First-principles data

| Compound | Space group | System | Method | Remark | Result |
|---|---|---|---|---|---|
| LaPdSi | P63/mmc | - | PBEsol | - | E_f -0.9 eV per atom |
| GeSiCSn | I212121 | P substituting for Sn, 1 in 8 | EV93 | - | computed largest eigenvalue gap in the neighborhood of the Fermi level 0.414 eV; computed occupied-unoccupied gap 0.000 eV |
| BeS2Zn | I-42d, No. 122 | (110) facet, 7.2 Å film | HSE06 | - | mean nearest-neighbour distance 2.111 Å; slab thickness between the outermost nuclei 5.941 Å; shortest interatomic contact 2.010 Å |
| Pd3PtSe8 | C2/m, No. 12 | neutral interstitial Se, 36-atom cell, from the pure elements | OFR2 | doubtful: it includes the strain energy of another functional's geometry | energy of formation 1.8 eV |
| ordered Cs0.5K0.5CdSb | P-3m1, No. 164 | neutral Sb on the Cd site, 24-atom cell | DD-r2SCANH | - | computed occupied-unoccupied gap 0.000 eV |
| Al4Mo2Sc | I4/mmm, No. 139 | - | r2SCAN | - | average volume per atom 16 Å^3/atom |
| S3SeSnZr | C2/m, No. 12 | In-for-Sn substitution (next to 4 S and 2 Se), 1 in 4 | vdW-DF-cx | doubtful: it includes the strain energy of another functional's geometry | substitution energy 0.4 eV |
| AgCuF6 | R-3, No. 148 | (10-10) facet, 6.1 Å film | r2SCAN | - | EA 8.6 eV |
| GaSrZn | Imm2, No. 44 | (010) facet, 11.3 Å film | r2SCAN | - | work function Φ 3.8 eV |
| Al4Co5Cr | P4/mmm, No. 123 | (110) facet, 8.0 Å film | PBEsol | - | mean nearest-neighbour distance 2.387 Å; slab thickness between the outermost nuclei 6.260 Å; shortest interatomic contact 2.268 Å |
| Ti3MnRh2 | P4/mmm | Zr substituting for Ti (14-fold site), 1 in 12 | PBEsol | - | electronic density of states near the Fermi level (within about 0.4 eV) 0.774 states/eV per atom |
| S6Sn2Ti | - | two-dimensional (2D) nanosheet | rev-vdW-DF2 | - | VBM depth below vacuum 6.9 eV |
| In2Ga2N3As | Cm | (010) surface, 6.8 Å film | HSE06 | - | computed minimum vertical band gap 1.318 eV |
| AlMg2Pd4Y | R-3m, No. 166 | La-for-Y substitution, 1 in 4 | r2SCAN+SOC | - | electronic density of states near the Fermi level (within about 0.4 eV) 0.391 states/eV per atom |
| CN2O2Y2 | P-3m1, No. 164 | (11-20) facet, 5.5 Å film | HSE12 | - | computed band gap 4.0 eV |
| AsC2SbZr4 | P-6m2, No. 187 | neutral O in an interstitial position, 32-atom cell | r2SCAN | - | electronic density of states near the Fermi level (within about 0.4 eV) 0.388 states/eV per atom |